With r2SCAN with spin–orbit coupling, we obtain for Sc3CoNi2 (Cmmm) an orbital moment μ_L of Co for b-axis magnetisation of 0.043 μB and a Co orbital moment for magnetization along the a axis of 0.043 μB.
Calculations on FeMnZr2 (#123) with r2SCAN meta-GGA yield a plasma frequency of 5.69 eV, a root-mean-square Fermi velocity of 4.34 ×10⁵ m/s, a ρ_0λ product of 7.25 ×10⁻¹⁶ Ω m², a lowest plasma frequency ω_p of 5.58 eV, a ħω_p (max) of 5.91 eV and an electrical resistivity times electron mean free path (ρ·λ) for transport along the best axis of 6.28 ×10⁻¹⁶ Ω m².
With r2SCAN+U+rVV10, we obtain for FeSn2O2Cl2 (C2/m) an average atomic basin volume of iron from Bader analysis of 10.2 Å³, an average atomic basin volume of tin from Bader analysis of 23.1 Å³, an average atomic basin volume of oxygen from Bader analysis of 12.9 Å³ and an average atomic basin volume of chlorine from Bader analysis of 27.0 Å³.
With r2SCAN+rVV10, we obtain for FeCaB (#129) a Ca 3d PDOS at E_F (states/eV/Ca atom) of 0.39, a Fe 3d PDOS at E_F (states/eV/Fe atom) of 1.02 and a B 2p PDOS at E_F (states/eV/B atom) of 0.12.
With r2SCAN meta-GGA, we obtain for Al5Zn3Sr2 (#72) an imaginary dielectric function ε_2 (interband only) at 0.5 eV of 33, an imaginary dielectric function ε_2 (interband only) at 0.75 eV of 23, an imaginary dielectric function ε_2 (interband only) at 1 eV of 14, an imaginary dielectric function ε_2 (interband only) at 1.25 eV of 12, an imaginary dielectric function ε_2 (interband only) at 1.5 eV of 20 and an imaginary dielectric function ε_2 (interband only) at 2 eV of 23.
Calculations on H3SBF4 (#2) with r2SCAN+rVV10 shifted to the HSE06 gap yield an E_onset (direct absorption, α = 1/μm) of 9.01 eV, a calculated offset of the absorption onset above the band gap of 0.07 eV, an E_onset (direct absorption, α = 10/μm) of 9.26 eV, an absorption coefficient at 589 nm from direct transitions of 0.00 per μm and a maximum theoretical PV efficiency for a 0.5-micrometer-thick absorber (direct absorption only) of 0.0 %.
With r2SCAN meta-GGA, we obtain for Ta5N6 (#193) a bare intraband plasma frequency ħω_p of 3.06 eV, a smallest eigenvalue of the unscreened plasma frequency tensor of 2.79 eV, a lowest-energy plasmon of 16.97 eV, an absorptance averaged over the solar spectrum in the opaque limit of 53 %, a visible transmittance T_vis at a film thickness of 10 nm of 27 % and a width of the photon-energy range with hyperbolic dispersion of 0.00 eV.
Calculations on InBr2Cl (#5) with r2SCAN+rVV10 shifted to the HSE06 gap yield a n (λ = 589 nm, E at 15° to c) of 1.97, an index of refraction at 589 nm along a principal axis tilted 33° from a of 2.00 and a refractive index n along [010] at λ = 589 nm of 2.01.
Calculations on Bi2InHf (#166) with r2SCAN+rVV10 yield a d_NN(Hf–Bi) of 3.10 Å and a d_NN(In–Bi) of 3.35 Å.
Calculations on BiMg2N (#166) with r2SCAN meta-GGA yield an imaginary dielectric function ε_2 (interband only) at 0.5 eV of 0.10, an imaginary dielectric function ε_2 (interband only) at 0.75 eV of 0.71, an imaginary dielectric function ε_2 (interband only) at 1 eV of 2.0, an imaginary dielectric function ε_2 (interband only) at 1.25 eV of 2.2, an imaginary dielectric function ε_2 (interband only) at 1.5 eV of 1.6 and an imaginary dielectric function ε_2 (interband only) at 2 eV of 1.5.
With r2SCAN+rVV10, we obtain for Np3CeNa4Te8 (#166) a volume of 32.9 Å³ per atom.
Calculations on Al9Ni2Ca (#141) with r2SCAN meta-GGA yield an average atomic basin volume of calcium from Bader analysis of 14.2 Å³, an average atomic basin volume of nickel from Bader analysis of 24.2 Å³ and an average atomic basin volume of aluminum from Bader analysis of 14.3 Å³.